At the PBEsol level, Mg₂Si (magnesium silicide) (No. 225) (under uniaxial strain of +2% in the [111] direction) shows a transverse speed of sound in a polycrystal of 4.774 km/s and an elastic Debye temperature of 563.8 K. When unstrained Mg2Si (Fm-3m) is measured, the Debye temperature is 450 K.
At the PBEsol level, zincblende AlP (+0.5% isotropic strain within the (001) plane) shows a volume of 20.6 Å³ per atom.